{"compound": "a-La2O3/a-SiO2 interface with a nearby oxygen vacancy", "system": "d = 4.0 Å from interface 2 into a-La2O3, local coordination 4 × La", "method": "HSE06 hybrid DFT", "remark": "one site in one model; this method missed its lab check", "isotropic La-139 hyperfine coupling constant of the atom with the largest spin density, charge state +1 [MHz]": 621.3}